Formula & System & Functional & Remark & Shortest Si–Ir bond length between adsorbate and surface [angstrom] & Shortest H–Ir bond length between adsorbate and surface [angstrom] & Shortest Cl–Si bond length between adsorbate and surface [angstrom] & Longest intra-adsorbate Cl-Si bond length [angstrom] & Si–H bond length in the adsorbate [angstrom] \\
\hline
SiHCl2 adsorbed on Si-terminated IrSi(011) (axes b < a < c) precovered with 8.9 Cl per nm² & 1.57 nm² cell & rev-vdW-DF2 & the layer rearranges into a higher form than its reference, and a lower one may exist; an adsorbed state may be short-lived & 2.31 & 1.81 & 2.23 & 2.38 & 1.64 \\